[mBJ] Rb2PbSe2O8 in R-3m: hole mass (harmonic mean over directions) = 3.211 m_e
[SevenNet-l3i5 (machine-learned potential)] VGaF6 in R-3, No. 148, biaxial ε_∥ = +2.25%, (0001) plane: lowest optical phonon at the zone centre (negative if imaginary) = 23.08 cm⁻¹
[r²SCAN] AcAgOSe in P4/nmm, No. 129: hole mass (harmonic mean over directions) = 0.478 m_e
[SevenNet-0+D3(BJ) (machine-learned potential)] LiTl4F5 in I4/m, No. 87: shear modulus (Hill average) = 9.05 GPa, Young's modulus (Hill average) = 23.51 GPa, elastic constant C11 = 23.45 GPa, elastic constant C12 = 12.67 GPa, elastic constant C13 = 17.87 GPa, elastic constant C33 = 45.29 GPa
[PET-MAD-S 1.6 (machine-learned potential)] B2AsP in P3m1, No. 156, 1/1 SL: mean lattice thermal conductivity at 300 K = 335.6 W/(m K), lattice thermal conductivity across the c axis at 300 K = 387.0 W/(m K), lattice thermal conductivity along the c axis at 300 K = 232.8 W/(m K), mean lattice thermal conductivity at 300 K with a single isotope of each element = 354.1 W/(m K)
[GGA-PBEsol] cubic boron arsenide in F-43m, No. 216: mean lattice thermal conductivity at 300 K = 1226 W/(m K), mean lattice thermal conductivity at 300 K with a single isotope of each element = 1411 W/(m K); vs lab value: thermal conductivity = 1300 W/(m K) (cubic)
[r²SCAN+rVV10] NiAu3 in P4/mmm, No. 123, biaxial ε_∥ = -1.5%, (001) plane: volume = 15.4 Å³ per atom
[HSE] Mg2PbS3 in P-3m1, No. 164 (remark: doubtful: it includes the strain energy of another functional's geometry): formation energy = -1.19 eV per atom
[GGA-PBEsol] In2GaP3 in I-4m2, No. 119, biaxial ε_∥ = -2.25%, (001) plane: energy relative to the unstrained cell = 8.057 meV/atom, mean in-plane stress, positive in tension = -2.460 GPa
[vdW-DF3-opt1] ZrIrP in P-62m: volume = 15.4 Å³ per atom
[r²SCAN] CsRb3S2 in P-4m2, No. 115: formation energy = -1.23 eV per atom
[HSE] ZrPdGe2 in P4/nmm: volume = 17.2 Å³ per atom